First-principles data

## ordered Mg$_{0.25}$Zn$_{0.75}$Rh (R$\bar{3}$m), (11$\bar{2}$0) face, t$_{film}$ = 10.6 Å
N12 results
remark: doubtful: it includes the strain energy of another functional's geometry
surface energy: 1.8 J/m²

## Pt-Cu compound Pt$_{2}$Cu$_{3}$ (P4$_{2}$/m), (110) face, t$_{film}$ = 8.2 Å
MEAM (force field) results
surface energy: 1.9 J/m²

## La3Fe2B2N3 (I4/mmm), (100) surface, 5.5 Å film
PBEsol results
surface energy: 1.8 J/m²

## Ca-Au-Ga-Al compound CaAu$_{2}$GaAl (P4/nmm), (100) face, t$_{film}$ = 8.6 Å
optPBE-vdW results
remark: doubtful: it includes the strain energy of another functional's geometry
surface energy: 0.9 J/m²

## rubidium vanadium chloride RbVCl$_{6}$ (C2/m), (010) face, t$_{film}$ = 17.2 Å
PBEsol results
surface energy: 0.0 J/m²

## Co-Pt-Cu compound Co$_{2}$Pt$_{2}$Cu (Imm2), (110) face, t$_{film}$ = 4.3 Å
HISS results
remark: doubtful: it includes the strain energy of another functional's geometry
surface energy: 1.5 J/m²

## rubidium manganese vanadium chloride RbMnVCl$_{6}$ (P312), (11$\bar{2}$0) face, t$_{film}$ = 6.3 Å
LDA results
remark: doubtful: it includes the strain energy of another functional's geometry
surface energy: 0.3 J/m²

## calcium indium oxide Ca$_{4}$In$_{2}$O (I4$_{1}$/amd), (001) face, t$_{film}$ = 20.5 Å
HISS results
remark: doubtful: it includes the strain energy of another functional's geometry
surface energy: 0.8 J/m²

## half-Heusler SnPtSc, (110) face, t$_{film}$ = 9.0 Å
BEEF-vdW results
surface energy: 1.2 J/m²

## Ti2MoNi (P4/mmm), (110) surface, 4.4 Å film
PBEsol results
surface energy: 2.3 J/m²

## Zr-Mo-Rh compound Zr$_{6}$MoRh (I4/mmm), (100) face, t$_{film}$ = 11.6 Å
HSE06 results
remark: doubtful: it includes the strain energy of another functional's geometry
surface energy: 1.7 J/m²

## potassium manganese antimonide KMnSb (P4/nmm), (100) face, t$_{film}$ = 9.1 Å
MACE-MPA-0 (machine-learned potential) results
remark: not the ground state
surface energy: 0.4 J/m²